3C-gallium(III) phosphide, V_P, charge-state-specific ground-state geometry | HSE06 (remark: a charge isn't stable at this strain; not checked against measurements) | change in formation energy at -2% biaxial strain in the (001) plane in the most favourable orientation (charge +3, Fermi level at the valence band top): 470 meV
c-boron nitride, V_N–H_i, charge-state-specific ground-state geometry | HSE06 (remark: it may have changed its form; not checked against measurements) | change in formation energy at -2% biaxial strain in the (001) plane in the most favourable orientation (charge 0): -444 meV
3C-silicon carbide in F-43m, cubic, B_Si–B_Si, charge-state-specific ground-state geometry | HSE06 (remark: it may have changed its form; not checked against measurements) | change in formation energy at -2% biaxial strain in the (001) plane in the most favourable orientation (charge 0): -610 meV
zinc-blende Si0.5Ge0.5 in F-43m, cubic, V_Ge–F_i, ordered alloy, lowest-energy configuration for each charge state | HSE06 (remark: the spin is unsure; it may have changed its form; not checked against measurements) | change in formation energy at -2% biaxial strain in the (001) plane in the most favourable orientation (charge -1, Fermi level at the valence band top): -262 meV
diamond cubic Si in Fd-3m, Cl on Si's site, in its lowest form at each charge | HSE06 (remark: it may have changed its form) | change in formation energy at -2% biaxial strain in the (001) plane in the most favourable orientation (charge 0): 8 meV